Ti2TaNbC4 (titanium tantalum niobium carbide) (Pmm2, No. 25) / optB88-vdW / electronic DOS in a window of about ±0.4 eV centered on the Fermi energy 0.315 states/eV per atom
Au13Ag3 (Amm2), neutral Ag vacancy (next to 2 Ag and 10 Au), 32-atom cell / r²SCAN / electronic DOS in a window of about ±0.4 eV centered on the Fermi energy 0.256 states/eV per atom
double perovskite NbEuBa2O6 (I4/m, No. 87) / MS-PBEl (remark: doubtful: the cells may be in different spin or electronic states, so their differences needn't come from the stated change) / electronic DOS in a window of about ±0.4 eV centered on the Fermi energy 0.329 states/eV per atom
Nb2CN (P63/mmc) / r²SCAN+SOC / electronic DOS in a window of about ±0.4 eV centered on the Fermi energy 0.376 states/eV per atom
VLaOSe2 (C2/m, No. 12), Co replacing vanadium (12-fold site), sublattice concentration 1/6 / SOGGA / electronic DOS in a window of about ±0.4 eV centered on the Fermi energy 0.662 states/eV per atom / spin polarization ratio near the Fermi energy 60.59 % / net spin magnetic moment per cell 11.41 μB / largest on-site spin moment 2.072 μB
Sc2RhZn (Fm-3m), neutral Zn-on-Sc antisite, 32-atom cell / r²SCAN+SOC / electronic DOS in a window of about ±0.4 eV centered on the Fermi energy 0.576 states/eV per atom
Au2AgSn intermetallic (P4/mmm, No. 123), Cd replacing Ag, sublattice concentration 1/8 / r²SCAN / electronic DOS in a window of about ±0.4 eV centered on the Fermi energy 0.287 states/eV per atom
TiIrCoAl intermetallic (F-43m, No. 216) / r²SCAN+rVV10 / electronic DOS in a window of about ±0.4 eV centered on the Fermi energy 0.294 states/eV per atom / spin polarization ratio near the Fermi energy 96.37 % / largest on-site spin moment 1.287 μB